Al2O3 on InGaZn4O7 (both amorphous), O atom (bonded to 2 Zn at 1.97 to 2.09 Å and 1 In at 2.18 Å; 3.8 Å from the defect's centre; 6.9 Å into the amorphous InGaZn4O7 from the interface) at N on O's site with added H (charge 0; 6.8 Å into the amorphous InGaZn4O7 from the interface) in a stack by HSE06 ΔSCF (remark: atoms' shifts narrowly missed their lab check; one small model of the interface; includes a wider rearrangement of the stack) => ΔEB(O 1s) relative to the same atom in the defect-free system -0.05 eV
P-substituted GaAs (F-43m, 1.56% P occupancy on the As site, 3.4×10²⁰ cm⁻³), periodic array of neutral dopants, at the undoped r2SCAN lattice, no spin-orbit coupling by TASK on r2SCAN geometries (remark: not checked against measurements) => conduction-band velocity normalised to the undoped value, after correction for supercell folding, at the energy to which one electron per dopant would fill the band 1, unfolded conduction band (CB) weight at the Fermi level for an electron density equal to the dopant density 100 %, P character of the CB (at EF for 1 e⁻ per dopant) 0.9 %, CB weight on replaced host atom (undoped, at EF for n = N_dopant) 0.6 %
Hf substituting for Ga near the a-HfO2/a-InGa3Zn2O8 interface, 1.4 Å into the amorphous InGa3Zn2O8 from interface 1, at a site bonded to 5 O by HSE06 (remark: one site in one model; shallow levels aren't counted; includes a wider rearrangement of the stack) => Fermi-level-independent charge state in the band gap of amorphous InGa3Zn2O8 1 e
Zn+Sn co-substituted rocksalt GaN (cation-site fractions: 16.7% Zn, 16.7% Sn), stress-free, one quasi-random Ga32Zn8Sn8N48 cell by r2SCAN+rVV10 => effective CN of Ga 5.7, average bond length of Ga 2.115 Å, effective CN of Sn 6.0, average bond length of Sn 2.168 Å, effective CN of Zn 5.7, average bond length of Zn 2.203 Å
h-BN (P63/mmc), Al on B's site, at the measured lattice, charge -1, spin 1/2, about Cs symmetry, nucleus: N with 2 B at 1.41 Å and 1 Al at 1.79 Å, 3.34 Å from the atom with the most spin by DD-PBE0 on HSE06 geometries (remark: this charge is never the stable one) => ¹⁴N Fermi contact hyperfine constant 12.0 MHz, axial part b of the ¹⁴N hyperfine interaction (A∥ = a_iso + 2b) 2.62 MHz, ¹⁴N quadrupole coupling constant e²qQ/h -2.46 MHz, Voronoi spin population of the atom 0.050 electrons
F/a-HfO2 at 6.7 F atoms nm⁻², Al atom (bonded to 3 C, and to O of the surface) of intact adsorbed AlEt3, coverage 0.84 per nm² by r2SCAN on r2SCAN+rVV10 geometries (remark: one small patch, and a learned potential made the glass; the surface is metastable, as it has a lower form) => ground-state q_Bader(Al) 2.29 e, net Bader charge of the core-ionized aluminum atom, core-hole charge included 2.32 e, screening electrons gained by the adsorbate with the core hole (Bader count, which overstates charge transfer) 0.22
α-tin monoxide (P4/nmm), interstitial H adjacent to a Sn monovacancy (H_i–V_Sn), charge -1, C1 but nearly Cs symmetry, local vibrational mode: the 2nd highest of 3, a bend or wag of H across its bond to O by RPBE at r2SCAN's lattice => harmonic frequency 792 cm-1
polar orthorhombic (Pca21) Hf0.5Zr0.5O2 with Sn on 6.25% of the cation sites, (111) film at -2% biaxial strain, one quasi-random Hf15Zr15Sn2O64 cell, uniform polarization reversal through the tetragonal structure by PBEsol (remark: the same calculation in r2SCAN+rVV10 missed its lab check; real films switch at far lower fields) => theoretical intrinsic coercivity from the steepest slope of the polarization-reversal path, forward 10.9 MV/cm, theoretical intrinsic coercivity from the steepest slope of the polarization-reversal path, backward 10.6 MV/cm
short-circuited TiN(111)/wz-Al0.67Sc0.33N(0001)/TiN(111) heterostructure with each electrode terminated by its Ti plane, 8 cation planes thick, ordered alloy with zigzag chains of the rarer cation, rock-salt TiN strained to fit the film, single domain, with 1/3 O added for each outermost cation at its top interface, polarized toward the top interface by TASK on r2SCAN+rVV10 geometries (remark: not checked against measurements; the electrode is strained by up to 5.6%) => n-type Schottky barrier shift at the top interface with respect to the stoichiometric case -0.20 eV
a-SiO2 with 4.1 surface OH sites per nm², band of the O-H stretch of weakly hydrogen-bonded OH bonded to Si (one mode per cell) at the reacting site after the step O-H* + O-Si(nPr)Cl2* → (O)2Si(nPr)Cl* + HCl (earlier: Si(nPr)Cl3 binds at O-H and loses Cl as HCl), 1.5 nm² cell by PBEsol (remark: not checked against measurements; one small patch, and a learned potential made the glass; the product may have lower forms; rough, from few k-points) => IR band intensity per simulation cell (sum over both field directions parallel to the surface) 460 km/mol
near-interface O interstitial in HfSiO4/Si(001), 0.8 Å into the Si from interface 2, the lower (001) face of Si against HfSiO4, bonded to 2 Si at charge 0, bonded to 1 Hf + 1 Si at charge -2, Fermi level at the VBM of Si, against O2 molecules by HSE06 (remark: one site in one model; its depth differs with its charge; not checked against measurements) => defect formation energy in charge state -1 -0.96 eV
iridium (Fm-3m), cleavage along a (111) plane doped with W at Ir sites, 3.91 W per nm² or 1 per 4 primitive cells of the plane, neutral cell, cut between atomic planes 2.22 Å apart, with W on the relaxed surface after cleaving by r²SCAN => vacuum work function (of the face with W) 5.45 eV
Al2SbAs (P-4m2), Sr on the Al site (Sr_Al), an ordered alloy by r2SCAN+rVV10 => closest strontium–arsenic distance, charge state +1 2.96 Å, off-centre displacement of the Sr atom at charge +1 0.72 Å, closest strontium–arsenic distance, charge state 0 2.87 Å, off-centre displacement of the Sr atom at charge 0 0.99 Å, closest strontium–arsenic distance, charge state -1 2.88 Å, off-centre displacement of the Sr atom at charge -1 0.71 Å
perovskite BaTiO3 with 2 K for Ba and 2 Nb for Ti in 8 formula units, one quasi-random cell, stress-free, space group Cm, pseudocubic axes a ≤ b ≤ c, single domain at 0 K and fixed strain by PBEsol (remark: the same calculation in r2SCAN+rVV10 missed its lab check; the cell is polar, so this may be a frozen ferroelectric's response) => dielectric constant along b between fields of ±1 MV/cm 109, induced polarisation along the b axis at 1 MV/cm, in the stiffer sense 8.46 μC cm⁻², energy-storage density W at E = 1 MV/cm (E ∥ b, stiffer polarity) 3.68 J/cm³, change in polarization on applying 1 MV/cm along the softer of the ±b directions 10.74 μC cm⁻², stored energy density ∫E dP from 0 to 1 MV/cm along b, on the softer side of the P–E curve 5.30 J/cm³
magnesium and zirconium co-doped AlN, hexagonal BN-like polymorph with planarity enforced, 16.7% and 16.7% of cation sites respectively, clamped to the wurtzite phase's (0001) plane at -1% biaxial strain, one quasi-random Al32Mg8Zr8N48 cell by LDA (remark: not checked against measurements) => a 3.194 Å, unit-cell edge c 4.524 Å
tetragonal lead titanate (P4mm), Ag on the Pb site (Ag_Pb) by r2SCAN with HSE06 band edges + a polaron self-interaction correction (remark: a charge may not be stable; such peaks were too low in GaN; this method missed its lab check on levels) => peak emission energy Eem for electron capture at charge 0 (if radiative) 1.05 eV